clean Mo(110), surface Mo atom (bonded to H and 10 Mo, and to C of the adsorbate; level with the adsorbate-free surface's top heavy atom) beside the adsorbed product of the step OMe* → H2C=O* + H* (earlier: OMe is adsorbed alone), coverage 0.89 per nm² by RPBE ΔSCF on r2SCAN+rVV10 geometries (remark: the product may have lower forms) → Mo 3d5/2 core-level binding energy (CLBE, Fermi-level reference, aligned to one measured peak) 227.73 eV, Mo 3d5/2 binding energy shift relative to the substrate peak -0.17 eV
gaseous dichlorodioxomolybdenum (MoO2Cl2), Mo atom (bonded to 2 O and 2 Cl), isolated molecule by RPBE ΔSCF on r2SCAN+rVV10 geometries (remark: its lab check passed, but lacked some of these elements; its calibration, in a metal, may not carry over; functionals disagree widely; less sure for a transition metal in a compound) → Mo 3d5/2 ionization potential (IP, relative to vacuum, aligned to one experimental line) 239.15 eV
monoclinic HfO2(010) between Mo(110) electrodes, mean line of the regular Mo atoms inside the electrode in a stack by r2SCAN ΔSCF (remark: one small model of the interface) → Mo 3d5/2 core-electron binding energy (CEBE) from the Fermi level, with one-line calibration to experiment 228.13 eV
clean RuAl(110), Mo atom (bonded to 5 Cl, and to Al of the surface) of intact adsorbed MoCl5, coverage 1.00 per nm² by PBEsol ΔSCF on r2SCAN+rVV10 geometries (remark: its lab check passed, but had no case like this; its calibration, in a metal, may not carry over; at best metastable, as a reacted form is lower; about the mean of a spin-split line; less sure for a transition metal in a compound) → Mo 3d5/2 core-level binding energy (CLBE, Fermi-level reference, aligned to one measured peak) 228.57 eV
gaseous bis(tert-butylimido)bis(dimethylamido)molybdenum (Mo(NtBu)2(NMe2)2), Mo atom (bonded to 4 N), isolated molecule by r2SCAN ΔSCF on r2SCAN+rVV10 geometries (remark: its lab check passed, but lacked some of these elements; its calibration, in a metal, may not carry over; less sure for a transition metal in a compound) → Mo 3d5/2 ionization potential (IP, relative to vacuum, aligned to one experimental line) 235.18 eV
clean Cu(111), Mo atom (bonded to 2 O and 2 Cl, and to 2 Cu of the surface) of intact adsorbed MoO2Cl2, coverage 1.14 per nm² by r2SCAN ΔSCF on r2SCAN+rVV10 geometries (remark: its lab check passed, but had no case like this; partly dissociated, with a bond stretched by over 18%; its calibration, in a metal, may not carry over; at best metastable, as a reacted form is lower; less sure for a transition metal in a compound) → Mo 3d5/2 core-level binding energy (CLBE, Fermi-level reference, aligned to one measured peak) 229.57 eV
hydroxylated MgO(111), with 13.1 bridging OH per nm², Mo atom (in ClMoO2; bonded to 2 O and Cl, and to 3 O of the surface) of the adsorbed product of the step O-H* + MoO2Cl2 → O-MoO2Cl* + HCl, coverage 1.09 per nm² by PBEsol ΔSCF on r2SCAN+rVV10 geometries (remark: its lab check passed, but had no case like this; its calibration, in a metal, may not carry over; the product may have lower forms; less sure, as electrons probably drifted into a level that the hole pulls down; functionals disagree widely; less sure for a transition metal in a compound) → Mo 3d5/2 core-level binding energy (CLBE, from the surface's pre-adsorption vacuum level, aligned to one measured peak) 234.39 eV
clean AlN(10-10), Mo atom (in ClMoO2; bonded to 2 O and Cl, and to N of the surface) of the adsorbed product of the step MoO2Cl2 → MoO2Cl* + Cl*, coverage 1.08 per nm² by PBEsol ΔSCF on r2SCAN+rVV10 geometries (remark: its lab check passed, but had no case like this; its calibration, in a metal, may not carry over; the product may have lower forms; less sure, as electrons probably drifted into a level that the hole pulls down; functionals disagree widely; less sure for a transition metal in a compound) → Mo 3d5/2 core-level binding energy (CLBE, from the surface's pre-adsorption vacuum level, aligned to one measured peak) 236.14 eV
amorphous Al2O3 film between (110)-oriented molybdenum electrodes, Mo atom (bonded to 2 O at 2.11 to 2.19 Å and 7 Mo at 2.68 to 3.18 Å; in the electrode's outer plane) in a stack by r2SCAN ΔSCF (remark: atoms' shifts narrowly missed their lab check; one small model of the interface; the stack has a lower, rebuilt form) → Mo 3d5/2 core-electron binding energy (CEBE) from the Fermi level, with one-line calibration to experiment 228.24 eV, Mo 3d binding energy shift relative to the average peak position in the electrode interior 0.17 eV
TaN(100) (cubic, clean, distorted), Mo atom (bonded to 6 F, and to N of the surface) of intact adsorbed MoF6, coverage 0.65 per nm² by r2SCAN ΔSCF on r2SCAN+rVV10 geometries (remark: its lab check passed, but had no case like this; the thin slab distorts; the surface is metastable, as it has a lower form; the slab is probably too thin, so it may be 0.4 eV off; its calibration, in a metal, may not carry over; at best metastable, as a reacted form is lower; less sure for a transition metal in a compound) → Mo 3d5/2 core-level binding energy (CLBE, Fermi-level reference, aligned to one measured peak) 230.09 eV
clean Ir(111), Mo atom (bonded to 6 C, and to 2 Ir of the surface) of intact adsorbed Mo(CO)6, coverage 0.98 per nm² by r2SCAN ΔSCF on r2SCAN+rVV10 geometries (remark: its lab check passed, but had no case like this; its calibration, in a metal, may not carry over; at best metastable, as a reacted form is lower; less sure for a transition metal in a compound) → Mo 3d5/2 core-level binding energy (CLBE, Fermi-level reference, aligned to one measured peak) 227.67 eV
gaseous tetrakis(dimethylamido)molybdenum (Mo(NMe2)4), Mo atom (bonded to 4 N), isolated molecule by PBEsol ΔSCF on r2SCAN+rVV10 geometries (remark: its lab check passed, but lacked some of these elements; its calibration, in a metal, may not carry over; less sure for a transition metal in a compound) → Mo 3d5/2 ionization potential (IP, relative to vacuum, aligned to one experimental line) 233.27 eV
amorphous SiO2 with 2.1 OSiMe3 and 2.1 OH per nm², Mo atom (in F5Mo; bonded to 5 F, and to C of the surface) of reacted MoF6 (split into CH3F5Mo (with CH3 from the slab, with no bond to the surface) and F (on Si)), coverage 0.69 per nm² by r2SCAN ΔSCF on r2SCAN+rVV10 geometries (remark: its lab check passed, but had no case like this; one small patch, and a learned potential made the glass; the surface is metastable, as it has a lower form; its calibration, in a metal, may not carry over; other products may be lower; less sure, as electrons probably drifted into a level that the hole pulls down; functionals disagree widely; less sure for a transition metal in a compound) → Mo 3d5/2 core-level binding energy (CLBE, from the surface's pre-adsorption vacuum level, aligned to one measured peak) 239.55 eV
hydroxylated anatase TiO2(001) surface (4.7 terminal OH/nm²), Mo atom (in ClMoO2; bonded to 2 O and Cl, and to 2 O of the surface) of the adsorbed product of the step O-H* + MoO2Cl2 → O-MoO2Cl* + HCl, coverage 0.78 per nm² by r2SCAN ΔSCF on r2SCAN+rVV10 geometries (remark: its lab check passed, but had no case like this; the real surface's full reconstruction is left out; its calibration, in a metal, may not carry over; the product may have lower forms; less sure, as electrons probably drifted into a level that the hole pulls down; functionals disagree widely; less sure for a transition metal in a compound) → Mo 3d5/2 core-level binding energy (CLBE, from the surface's pre-adsorption vacuum level, aligned to one measured peak) 238.19 eV
clean Pd(111), Mo atom (in ClMoO2; bonded to 2 O and Cl, and to 2 Pd of the surface) of the adsorbed product of the step MoO2Cl2 → MoO2Cl* + Cl*, coverage 0.95 per nm² by RPBE ΔSCF on r2SCAN+rVV10 geometries (remark: its lab check passed, but had no case like this; its calibration, in a metal, may not carry over; the product may have lower forms; less sure for a transition metal in a compound) → Mo 3d5/2 core-level binding energy (CLBE, Fermi-level reference, aligned to one measured peak) 229.62 eV
clean (-111) face of ZrO2 in the monoclinic phase, Mo atom (bonded to 2 O and 2 Cl, and to 2 O of the surface) of intact adsorbed MoO2Cl2, coverage 0.75 per nm² by r2SCAN ΔSCF on r2SCAN+rVV10 geometries (remark: its lab check passed, but had no case like this; its calibration, in a metal, may not carry over; at best metastable, as a reacted form is lower; less sure, as electrons probably drifted into a level that the hole pulls down; functionals disagree widely; less sure for a transition metal in a compound) → Mo 3d5/2 core-level binding energy (CLBE, from the surface's pre-adsorption vacuum level, aligned to one measured peak) 237.38 eV